Calculated properties

We ran RPBE//rev-vdW-DF2 on the reaction Ru(cymene)(chd)* + O* → Ru(cymene)* + cyclo[CH(O)CH2CH2CHCHCH]* on Ru(0001) precovered with 7.5 O per nm² (1.59 nm² cell, chd: 1,3-cyclohexadiene, cymene: p-cymene) (remark: includes a transfer of charge that depends on the cell, and is probably overstated; the path may rise further; only an estimate, as no saddle converged) and found that its activation barrier from the separately adsorbed reactants is 1.75 eV. When an O vacancy with 2 neighboring O replaced by 2 N, near the a-Al2O3/a-SiO2 interface (0.6 Å into the a-Al2O3 from interface 1) is calculated with DFT-HSE06 (remark: one site in one model), the net spin moment (charge state 0) is 0.00 μB. When Cl_O in amorphous In-Zn oxide (In:Zn = 1:2) (averaged across sites) is calculated with DD-PBE0 (remark: a learned potential made the glass; not checked against measurements; a lower hop is often missed; one hop doesn't show how mobile it is), the lowest single-hop barrier (charge +1, Cl moves to another place) is 1.94 eV. We ran HISS on the oxygen vacancy with an added fluorine atom near the interface of amorphous SiO2 deposited on monolayer MoS2 (1.8 Å into the a-SiO2 from interface 1) (remark: one site in one model; includes a wider rearrangement of the stack; the same calculation in HSE06 missed its lab check) and found that its transition level above valence band of monolayer MoS2 (+1/0) is 1.85 eV. We ran HSE06 on r2SCAN geometries on a Zn atom (bonded to 4 O at 1.94 to 2.02 Å) in amorphous In-Ga-Zn oxide (In:Ga:Zn = 5:1:6) (defect-free, quenched sample 5) (remark: such values missed their lab check; a learned potential made the glass) and found that its quadrupole coupling C_Q of ⁶⁷Zn is 22.7 MHz. When an extra Ni atom in borophosphosilicate glass with 3 B and 2 P per 14 Si (ground-state site in each structural model, averaged over models) is calculated with HSE06 on r2SCAN geometries (remark: not checked against measurements; the glass is a bond-switching model), the transition level above valence band (+2/+1) is 2.17 eV and the transition level above valence band (+1/-1) is 4.95 eV. We ran BEEF-vdW on rescaled rev-vdW-DF2 geometries on Ti-substituted ZrSi2(021) (Si-terminated, one Si → Ti, site depth 0.4 Å) (lattice parameters c < a < b, Ti relaxed off-site) (remark: the same calculation in rev-vdW-DF2 missed its lab check on pure metals) and found that its substitution energy (Ti taken from solid Ti, Si returned to solid Si) is 1.42 eV and its segregation energy (from the like site 5.3 Å deep, negative if this site is favored) is -0.43 eV. We ran RPBE on diffusion of the interstitial N along the Σ3 (111)[1-10] symmetric tilt grain boundary in CsCl-type IrAl (remark: not checked against measurements) and found that its segregation energy from the same defect in bulk IrAl (negative if bound) is -1.99 eV. When the reaction Ir(cod)(Cp)* + O* → Ir(cyclo[CCHCHCHCH])(cod)* + OH* on Ir(100) (cod: 1,5-cyclooctadiene) is calculated with optB88-vdW//rev-vdW-DF2 (remark: this method puts whole depositions too far uphill; an adsorbate's ring lies on the surface, and has nearly left its metal), the reaction energy (each species adsorbed separately) is -3.63 eV. We ran DFT-PBEsol on a single Co adatom on a coherently strained Ag bilayer on a substrate of Mo(110) (remark: the same calculation in r2SCAN+rVV10 missed its lab check on metal adatoms; the added element's arrangement is assumed) and found that its adsorption energy from the free atom (negative if bound) is -3.132 eV. We ran DFT-r2SCAN on Ta at the fcc Cu Σ9 (114)[1-10] symmetric tilt GB (solute on the Cu site 1.0 Å away from the interface plane, boundary area of 1.08 nm² per solute atom) (remark: this method missed its lab check) and found that its segregation energy from a substitutional site in bulk Cu (negative if bound) is -0.10 eV. When an O atom (bonded to 2 In and 1 Ga; 2.96 Å from the defect) at an O vacancy holding one H (charge -1; as H on metal; the missing O was bonded to 2 In and 1 Ga; nearest metals Ga at 1.6 Å, In at 1.9 Å, In at 2.4 Å, In at 3.1 Å and Ga at 3.1 Å) in amorphous In-Ga oxide (In:Ga = 2:1) is calculated with DFT-r2SCAN (remark: such values missed their lab check; a learned potential made the glass; metals trap two of the electrons, and in HSE06 such forms are almost never as stable as charge +1), the quadrupole coupling C_Q of ¹⁷O is 5.92 MHz and the field-gradient asymmetry η is 0.41. We ran r2SCAN on HSE06 geometries on the titanium–carbon complex (Ti(Zr)–C(O)) in monoclinic zirconia [P21/c, No. 14] (charge +1, spin 1/2, on the O site with 3 Zr at a mean 2.09 Å, about C1 symmetry, nucleus: O with 1 C at 1.37 Å, 1 Ti at 2.06 Å and 2 Zr at 2.38 to 2.61 Å, 1.37 Å from the atom with the most spin) (remark: this charge is never the stable one; in a test radical the isotropic part was over 25% off the all-electron value) and found that its isotropic ¹⁷O hyperfine coupling a is -25.3 MHz and its axial ¹⁷O hyperfine coupling b (A∥ = a + 2b) is -18.0 MHz. We ran G0W0@ωB97X-D3(BJ)//ωB97X-D3(BJ) on gaseous Ti(NH2)(NMe2)2 (name: amidobis(dimethylamido)titanium) (remark: not checked against measurements) and found that its binding energy of occupied level 7 (counted from the highest, with levels of like energy grouped) is 12.4 eV, its binding energy of occupied level 8 (counted from the highest, with levels of like energy grouped) is 12.8 eV, its binding energy of occupied level 9 (counted from the highest, with levels of like energy grouped) is 13.1 eV, its binding energy of occupied level 10 (counted from the highest, with levels of like energy grouped) is 13.7 eV, its binding energy of occupied level 11 (counted from the highest, with levels of like energy grouped) is 14.9 eV and its binding energy of occupied level 12 (counted from the highest, with levels of like energy grouped) is 15.3 eV. We ran harmonic transition-state theory on r2SCAN+rVV10//rev-vdW-DF2 on Si2H6* + Cl* ⟶ SiH3SiH2* + HCl* over the Si-terminated tetragonal-phase WSi2(112) slab precovered with 8.0 Cl atoms per nm² (1.24 nm² of surface per periodic cell) (remark: the same calculation in rev-vdW-DF2 missed its lab check on clean surfaces' barriers; the surface itself rearranges; the layer rearranges into a lower form than its reference; the layer has a lower arrangement that the search missed; the barrier may be too high, as the path starts above the reactants' lowest state; the layer rearranges into a higher form than its reference, and a lower one may exist; may include a further rebuilding of the surface) and found that its log10 of the forward rate constant in s⁻¹ (200 °C, per site at unit coverages) is -11.0, its log10 of the forward rate constant in s⁻¹ (300 °C, per site at unit coverages) is -7.0 and its log10 of the forward rate constant in s⁻¹ (400 °C, per site at unit coverages) is -4.3. When C on Si's site next to F on C's site in 4H-SiC [P63mc] (4H polytype, charge +2, spin 1/2, on the hexagonal site of Si and the quasi-cubic site of C, about Cs symmetry, nucleus: C with 1 C at 1.56 Å and 3 Si at 1.92 to 1.94 Å, 1.56 Å from the atom with the most spin, mean of 2 alike) is calculated with r2SCAN on HSE06 geometries, the net spin on the atom (in its Voronoi cell) is 0.011 electrons. When inward hopping of O atoms at the TiSi(210) surface with Si/Ti termination (axes b < c < a, 1.0 O atoms/nm², from its most stable site on the surface to that up to 2.15 Å deep) is calculated with RPBE on rescaled rev-vdW-DF2 geometries (remark: not checked against measurements), the overall barrier (without zero-point energy) is 2.07 eV. We ran PBEsol on HSE06 geometries on the zirconium–sulfur complex (Zr(Al)–S(N)) in aluminum nitride (AlN) (charge 0, spin 1, about C3v symmetry, nucleus: Al with 3 N at 1.85 to 1.87 Å and 1 S at 2.19 Å, 3.77 Å from the atom with the most spin, mean of 3 alike) (remark: the isotropic part lacks core polarization) and found that its isotropic ²⁷Al hyperfine coupling a is 18.0 MHz and its axial ²⁷Al hyperfine coupling b (A∥ = a + 2b) is 1.45 MHz. We ran HSE06 on r2SCAN geometries on an O atom (bonded to 1 In and 2 Ga; 3.22 Å from the defect) at an O vacancy holding one H (charge +1; as H on metal; the missing O was bonded to 4 In; nearest metals In at 2.0 Å, In at 2.2 Å, In at 2.2 Å, In at 2.3 Å and Ga at 3.3 Å) in amorphous indium gallium zinc oxide with an atomic ratio of In:Ga:Zn = 3:2:1 (remark: such values missed their lab check; a learned potential made the glass) and found that its quadrupole coupling C_Q of ¹⁷O is 4.23 MHz. We ran r2SCAN-D4//ωB97X-D3(BJ) on the gas-phase oxidative addition RhCl(PF3) + HF → RhHClF(PF3) (remark: the same calculation in ωB97M-V missed its lab check on transition metals' reaction enthalpies) and found that its reaction enthalpy at 298 K is -83.3 kJ/mol. We ran r2SCAN+rVV10//rev-vdW-DF2 on the surface reaction CH2CHCHC_ads → CHCHCHC_ads + H_ads on tetragonal MoSi2(110) terminated by both Mo and Si atoms (remark: the same calculation in rev-vdW-DF2 missed its lab check) and found that its activation barrier from the adsorbed reactant is 0.74 eV. When the reaction O-H* + SnMe(NMe2)3 → O-SnMe(NMe2)2* + HNMe2 (first ligand exchange) on hydroxylated rutile SnO2(110) with terminal OH at 4.7 nm⁻² and bridging OH at 4.7 nm⁻² (cell cross-section 1.29 nm² parallel to the surface) is calculated with rev-vdW-DF2//r2SCAN+rVV10 (remark: not checked against measurements; sensitive to the slab's thickness), the adsorption energy before reaction (negative if bound) is -1.00 eV, the reaction energy (from the separated reactants to the separated products) is -1.08 eV, the reaction energy (from the separated reactants to the separated products, at the best site found) is -1.09 eV, the reaction energy (from the separated reactants to the adsorbed products, before desorption) is -1.58 eV and the desorption energy of the gaseous product is 0.50 eV. When the etch reaction MgF2(s) + 2 N2H4(g) → MgF2(N2H4)2(g) of MgF2(s) [P42/mnm] is calculated with ωB97M-V//r2SCAN+rVV10 (remark: only r2SCAN+rVV10 has a lab check's verdict), the overall reaction energy per atom removed is 1.61 eV. When an O atom (neighbours Ga at 1.90 Å (which has 4 O), Ga at 2.02 Å (5 O), In at 2.04 Å (4 O); 3.97 Å from the defect) at an O vacancy (charge +2; the missing O was bonded to 3 Ga; nearest metals Ga at 2.1 Å, Ga at 2.4 Å, Ga at 2.5 Å, In at 3.2 Å and Ga at 3.3 Å) in amorphous InGaO_x (In/Ga = 1/2) (broadening of 1 eV, energy axis shifted so the ZnO peak matches experiment) is calculated with LAK with a full core hole on r2SCAN geometries (remark: such values missed their lab check; a learned potential made the glass), the onset of the O K-edge absorption (where the cross-section reaches 0.25 Mb) is 531.93 eV, the centroid of the O K-edge absorption (over 528 to 548 eV) is 538.60 eV, the peak energy of the O K-edge absorption (1st of 4 peaks) is 533.9 eV, the peak energy of the O K-edge absorption (2nd of 4 peaks) is 538.2 eV, the peak energy of the O K-edge absorption (3rd of 4 peaks) is 541.8 eV and the peak energy of the O K-edge absorption (4th of 4 peaks) is 545.2 eV. We ran r2SCAN on HSE06 geometries on the calcium–carbon complex (Ca(Al)–C(Al)) in sapphire (alumina) (charge +1, spin 1/2, about C1 symmetry, nucleus: Al with 6 O at 1.84 to 1.97 Å, 3.85 Å from the atom with the most spin) (remark: a lower, rearranged state exists; the sign means little, as η is near 1) and found that its quadrupole coupling eQVzz/h of ²⁷Al is 1.90 MHz. When O vacancy decorated with 2 H atoms near the amorphous SiO2/amorphous InGaZnO4 interface (2.2 Å into the a-InGaZnO4 from interface 2) is calculated with HISS (remark: one site in one model; the passivant doesn't stay bonded at the defect; includes a wider rearrangement of the stack; an unsure charge correction; not checked against measurements), the binding energy (positive if bound) relative to 2 free H atoms (Fermi level at the CBM of amorphous InGaZnO4) is 4.69 eV. We ran DFT-r2SCAN on the fluorine–indium complex (F(i)–In(Ga)) in gallium nitride (GaN) (charge -1, Cs symmetry, local vibrational mode: the highest of 7 found about its light atoms, mostly of atoms other than the defect's F) (remark: further local modes may be missing) and found that its harmonic wavenumber is 831 cm-1 and its harmonic wavenumber (¹⁵N in place of ¹⁴N at an N 2.32 Å from the defect's F) is 807 cm-1. When the carbon–carbon complex (C(P)–C(P)) in indium phosphide (InP) (charge +1, spin 1/2, about Cs symmetry, nucleus: C with 1 C at 1.26 Å and 1 In at 2.35 Å, part of the defect, 4.14 Å from the atom with the most spin) is calculated with DFT-HSE06 (remark: this charge is never the stable one), the principal ¹³C hyperfine value (smallest in size) is -4.29 MHz, the principal ¹³C hyperfine value (middle in size) is -4.57 MHz, the principal ¹³C hyperfine value (largest in size) is -4.72 MHz and the core-polarization part of the isotropic ¹³C hyperfine coupling is 0.15 MHz. We ran DFT-r2SCAN on substitutional zinc in silicon (Si) (M_tot = 1 μ_B at q = -1, M_tot = 0 μ_B at q = -2) (remark: this level is far from its measurements; from an extrapolated curve; such values missed their lab check) and found that its relaxation energy (charge -1, from the geometry of charge -2) is 0.05 eV and its Huang Rhys factor (charge -1, from the geometry of charge -2) is 2.2. We ran HSE06 on r2SCAN geometries on an O atom (bonded to 1 In and 2 Ga; 3.05 Å from the defect) at an O vacancy holding one H (charge +1; as H on metal; the missing O was bonded to 3 Ga; nearest metals Ga at 1.7 Å, Ga at 2.1 Å, Ga at 2.2 Å, Ga at 3.4 Å and Ga at 3.6 Å) in amorphous InGaO_x (In/Ga = 1/5) (remark: such values missed their lab check; a learned potential made the glass; the structure isn't a minimum in HSE06) and found that its quadrupole coupling C_Q of ¹⁷O is 6.32 MHz. We ran DFT-HSE06 on N on O's site next to a vacancy of O in beta-Ga2O3 [C2/m] (on the O site with 3 Ga neighbours at a mean 1.91 Å and the O site with 4 Ga neighbours at a mean 2.01 Å, net spin 0 μB at charge +1 and 1 μB at charge 0, in a metastable form at charge +1) (remark: one charge is never the lowest (negative U); one vibration describes it poorly; such values missed their lab check) and found that its Huang Rhys factor (charge +1, from the geometry of charge 0) is 94, its effective phonon energy (charge +1, along the +1/0 configuration coordinate) is 17 meV and its effective phonon energy (charge 0, along the +1/0 configuration coordinate) is 23 meV. When *Al(CH3)2Cl + *RuF5 → *Al(CH3)2ClF + *RuF4 on the mixed Al/Ru-terminated RuAl(110) surface is calculated with r2SCAN+rVV10//rev-vdW-DF2 (remark: this method puts whole depositions too far uphill; an adsorbate has partly split; the energy of spin polarization is rev-vdW-DF2's; the slab's lower magnetic state isn't used), the reaction energy (each species adsorbed separately) is -1.20 eV.